Calculated properties

Compound	Space group	Theory	Calculated band gap [eV]
Hg₂Mg₂SeTe₃	P-4m2	HSE06	1.3